Simulation summary

K2CoF6 in Fm-3m by r2SCAN+U -> bulk modulus B 25 GPa